First-principles data

PBE+D3(BJ) predicts that SnGeSi₈C₁₀ in P1 (remark: doubtful) has a hole conductivity effective mass (directional harmonic mean) of 0.529 m₀.
DFT (LDA) gives Cd2Zn8Te5SSe4 in Pm a hole conductivity effective mass (directional harmonic mean) of 0.220 m₀ and a mixing enthalpy with respect to Cm CdZn₄S₃Se₂ and Cm CdZn₄Te₃Se₂ of -0.618 meV/atom.
DFT-PBEsol gives rock-salt PbTe in Fm-3m an a-axis lattice constant of 6.429 Å, a mass density of 8.367 g/cc, an avg. NN distance r_NN of 3.215 Å and a shortest nearest-neighbor distance of 3.215 Å. In the lab, PbTe (Fm-3m) shows a = 6.46 Å (single crystal, 300 K) and a density of 8.16 g/cm³ (altaite, 293 K).
HSE06@PBE gives ordered In₀.₅Ga₀.₅Se in Cm a computed VBM–CBM gap of 1.2 eV.
DFT-PBEsol gives the (010) facet of AuAl in P2₁/m (3.5 Å film) a work function φ of 4.3 eV.
PET-OMAD-S (machine-learned potential) predicts that the (112̄0) facet of Ti₄C₃N in R3̄m (4.5 Å film) has a surface energy per unit area of 3.9 J/m².
DFT (LDA) predicts that Au replacing Mg in rutile MgF₂ (under +1.5% of biaxial strain in the (001) plane, 1 in 8) (remark: doubtful: it includes the strain energy of another functional's geometry) has a ΔE_sub of 9.5 eV.
PBE+D3(BJ) gives ordered InSe₀.₅S₀.₅ in R3m a hole conductivity effective mass (directional harmonic mean) of 0.170 m₀.